Simulation summary

Formula & Symmetry & System & Theory & Remark & Result \\
\hline
BaAgF5 & P-1 & (100) surface, 8.3 Å film & HISS & - & conduction band minimum below the vacuum level 5.28 eV \\
InNi$_2$Co$_2$Sb & P$\bar{6}$m2 & point defect $\mathrm{In_{Co}}^{0}$, 36-atom host supercell, chemical potentials taken from the elemental phases & r²SCAN & not the ground state; doubtful & defect formation enthalpy ΔH$_f$ 0.46 eV \\
MnCo & Pm$\bar{3}$m & - & BLYP & - & mean density of states in a window of roughly ±0.4 eV centred on E$_F$ 0.853 states/eV per atom; spin polarization around the Fermi energy 74.18 %; maximum local spin moment 2.858 μ_B \\
(001)-oriented TiMnF$_6$ surface & Fm$\bar{3}$m & 15.8-Å-thick slab & r2SCAN+rVV10 & - & maximum local spin moment 4.375 μ_B \\